First-principles data

As1 Hf1 Nb1 P1 [P6_3mc, No. 186] by PET-OMat-S (machine-learned potential) (remark: without LO-TO splitting) → maximum zone-center phonon frequency (no LO-TO splitting) 393 1/cm
Cl6 K3 Sc1 [R-3, No. 148] by hybrid DFT (HSE06) (remark: without LO-TO splitting) → maximum zone-center phonon frequency (no LO-TO splitting) 282 1/cm
C1 Mo2 Zr1 [P6_3/mmc, No. 194] by hybrid DFT (HSE06) (remark: without LO-TO splitting) → maximum zone-center phonon frequency (no LO-TO splitting) 643 1/cm
B2 NiMn, +1.5% [001] uniaxial strain by DFT-PBEsol (remark: without LO-TO splitting) → maximum zone-center phonon frequency (no LO-TO splitting) 261 1/cm
Cd1 O3 Sn1 Zn1 [P-3m1, No. 164] by HISS (remark: without LO-TO splitting) → maximum zone-center phonon frequency (no LO-TO splitting) 504 1/cm
Tl2Pb2S3 [C2/m], -2% biaxial strain in the (001) plane by rVV10 (remark: without LO-TO splitting) → maximum zone-center phonon frequency (no LO-TO splitting) 240 1/cm
In1 Li1 O4 Zn2 [I-42m, No. 121] by optB88-vdW (remark: without LO-TO splitting) → maximum zone-center phonon frequency (no LO-TO splitting) 554 1/cm
Mo1 Ni1 Pt1 Ti1 [Pmmm, No. 47] by PET-OMat-S (machine-learned potential) (remark: without LO-TO splitting) → maximum zone-center phonon frequency (no LO-TO splitting) 278 1/cm
Al3 Rh1 Ta2 [P6_3/mmc, No. 194] by SevenNet-l3i5 (machine-learned potential) (remark: without LO-TO splitting) → maximum zone-center phonon frequency (no LO-TO splitting) 576 1/cm
Ag1 Cu1 Fr2 Se4 Ti1 [C222, No. 21] by DFT-PBEsol (remark: without LO-TO splitting) → maximum zone-center phonon frequency (no LO-TO splitting) 334 1/cm
Be1 K1 Sb1 [P6_3/mmc, No. 194] by DFT-PBEsol (remark: without LO-TO splitting) → maximum zone-center phonon frequency (no LO-TO splitting) 507 1/cm
ordered HfAuIn0.25Ga0.75 [P-43m, No. 215] by PET-OMAD-S (machine-learned potential) (remark: without LO-TO splitting) → maximum zone-center phonon frequency (no LO-TO splitting) 195 1/cm
ordered BaMg0.5Cd1.5Ge2 [C222, No. 21], +0.5% (001) biaxial strain by DFT-PBEsol (remark: without LO-TO splitting) → maximum zone-center phonon frequency (no LO-TO splitting) 235 1/cm
Mg2 O1 S1 [Pmmn, No. 59], at a pressure of 6 GPa by DFT (r2SCAN) (remark: without LO-TO splitting) → maximum zone-center phonon frequency (no LO-TO splitting) 666 1/cm
MgZn2Se3 [I-4m2] by optPBE-vdW (remark: without LO-TO splitting) → maximum zone-center phonon frequency (no LO-TO splitting) 311 1/cm
wurtzite CdSe [P63mc] by DFT (LDA) (remark: without LO-TO splitting) → maximum zone-center phonon frequency (no LO-TO splitting) 192 1/cm